## (110) surface of molybdenum, initially bare, with 10.7 nitrogen atoms added per square nanometer, recoil ejection of N from the surface, kick along the outward normal to the N atom, which has 3 N-Mo bonds to the surface and lies 0.33 Å below the highest atom, 0.84 nm² cell at 0 K, one trajectory after a recoil of 10.2 eV
r2SCAN molecular dynamics results
outward z-displacement of N at time 47.65 fs: 3.51 angstrom
outward z-displacement of N at time 61.56 fs: 4.01 angstrom